Calculated properties

| Crystal | Case | Method | Remark | Result |
|---|---|---|---|---|
| 2-ML-thick Al film grown pseudomorphically on Ru(0001) | - | RPBE | the added element's arrangement is assumed | WF 3.86 eV |
| reaction Ru(EtCp)* → Ru* + (EtCp)* on Ru/Si-terminated CsCl-type RuSi(110) | - | harmonic transition-state theory on r2SCAN+rVV10//rev-vdW-DF2 | the same calculation in rev-vdW-DF2 missed its lab check on barriers | log10(kf/s⁻¹) at 200 °C -12.1; log10(kf/s⁻¹) at 300 °C -7.8; log10(kf/s⁻¹) at 400 °C -4.7; base-10 logarithm of the per-site reverse rate constant in s⁻¹ at 300 °C and unit coverages 6.9 |
| gas-phase ion-pair formation e⁻ + Hf(OMe)4(NCMe) → Hf(OMe)3(NCMe)⁺ + OCH3⁻ + e⁻ | NCMe: acetonitrile | ωB97M-V//ωB97X-D3(BJ) | not checked against measurements | reaction threshold energy from thermochemistry at 0 K 7.38 eV |
| perovskite BaZrO3 with 6 Ca for Ba in 8 formula units | one quasi-random cell, stress-free, space group P42mc, pseudocubic axes a ≤ b ≤ c | PBEsol on r2SCAN+rVV10 geometries | this method missed its lab check | high-frequency dielectric constant along a 4.78; high-frequency relative permittivity ε∞ in the b direction 4.74; high-frequency dielectric constant along c 4.74 |
| amorphous Ga2O3 | H atom (nearest O at 0.991 and 1.82 Å; its O has Ga at 1.87 Å (which has 4 O), Ga at 1.96 Å (5 O)) at an O vacancy holding two H (charge +1; as one H on metal and a hydroxyl; the missing O was bonded to 3 Ga; nearest metals Ga at 2.0 Å, Ga at 2.2 Å, Ga at 2.6 Å, Ga at 2.7 Å and Ga at 2.9 Å) | DFT (r2SCAN) | not checked against measurements; a learned potential made the glass; this form is never the stable one in HSE06 | isotropic hyperfine coupling a_iso(¹H) 22.1 MHz; principal value of A(¹H) with the smallest magnitude 19.2 MHz; second-strongest principal hyperfine coupling to the hydrogen-1 nucleus 20.1 MHz; largest-magnitude principal value of the ¹H hyperfine tensor 27.0 MHz |
| 4H-silicon carbide | C interstitial next to a C interstitial, 4H polytype, charge +1, spin 1/2, about Cs symmetry, nucleus: Si with 4 C at 1.81 to 1.86 Å, 2.68 Å from the atom with the most spin | hybrid DFT (HSE06) | - | N↑ − N↓ in the atom's Voronoi cell 0.075 electrons; s-projected spin magnetization within the atom's PAW sphere 0.005 electrons; p-orbital spin population in the atom's PAW sphere 0.053 electrons; d-orbital spin population in the atom's PAW sphere 0.010 electrons |
| amorphous Si3N4 with surface densities of 4.3 NH2 and 4.3 NH per nm² | reaction N-H* + Mo(NMe2)4 → N-Mo(NMe2)3* + HNMe2 (Mo(NMe2)4 = tetrakis(dimethylamido)molybdenum), 1.16 nm² surface unit cell | rev-vdW-DF2//r2SCAN+rVV10 | not checked against measurements; a structure isn't fully relaxed; its edge-sharing tetrahedra may be unusually reactive; one patch of a glass that a learned potential made; the gaseous product is hardly bound there; the slab has a lower form | energy of the adsorbed products relative to the separated reactants -0.16 eV |
| free pair of neutral aluminum and xenon atoms | best candidate found for the electronic ground state | scalar-relativistic r2SCAN | - | HOMO energy at 3.25 Å -3.15 eV; HOMO energy at 3.5 Å -3.21 eV |